Computed values

According to ωB97X-D3(BJ), the reactant complex of the gas-phase protolysis Co(tmeda)Cl2 + (CH3)3CNH2 → Co((CH3)3CNH)(tmeda)Cl + HCl (quartet; tmeda: tetramethylethylenediamine) has a hydrogen–chlorine distance for the bond that the reaction forms of 2.49 Å and a Mayer bond order of the new H–Cl bond made by the reaction of 0.06.